{"formula": "a-SiO2, surface OH number density = 4.1 per nm²", "case": "etch step (*O)3Si(OH) + HF(g) + NH3(g) → (*O)2SiF(OH) + *OH + NH3(g) (HF breaking the Si-O back bond, with NH3 as the proton's relay), at a site where one Si atom starts bonded to O at 1.60, O at 1.63, O at 1.64, O at 1.64 Å, 1.45 nm² cell", "xc": "ωB97M-V//r2SCAN+rVV10", "remark": "not checked against measurements; a proton is already shared or passed in the adsorbed state; one patch of a glass that a learned potential made; one site of one small amorphous model; the surface is metastable, as it has a lower form", "co-adsorption energy of both molecules before reaction (negative if bound) [eV]": -1.63}
{"formula": "β-Si3N4(0001) with 6.0 NH2 and 6.0 NH per nm²", "case": "etch step (*N)SiF3 + HCl(g) + H2O(g) → *NH + H2O(g) + SiClF3(g) (HCl breaking the last Si-N back bond, with H2O as the proton's relay; once the site has reacted with 2 HF; the site also has a dative bond), 1.50 nm² cell", "xc": "ωB97M-V//r2SCAN+rVV10 with a CCSD(T) cluster correction", "remark": "not checked against measurements; a proton is already shared or passed in the adsorbed state; the reference surface relaxed to a lower form", "co-adsorption energy of both molecules before reaction (negative if bound) [eV]": -1.37}